Computed values

Formula, System, Functional, Remark, Net spin on the atom (in its Voronoi cell) [electrons]
m-HfO2, "Hf-site In complexed with interstitial H (In_Hf–H_i), charge -1, spin 1/2, about C1 symmetry, nucleus: Hf with 7 O at 2.10 to 2.24 Å and 1 H at 2.38 Å, with the most spin", PBEsol on HSE06 geometries, this charge is never the stable one, 0.238